Computed values

B3LYP predicts that dolomite CaMg(CO3)2 (R-3, No. 148) has a theoretical E_g (direct) of 7.91 eV.
In the lab, PbMoO4 (I41/a) shows a refractive index of 2.4 (wulfenite, at 589 nm, single value) and a size of the birefringence of 0.121 (wulfenite, at 589 nm). PBE predicts that scheelite-type PbMoO4 (remark: of the electrons alone, at long wavelengths) has an optical refractive index of 2.25 and an optical birefringence of 0.0917.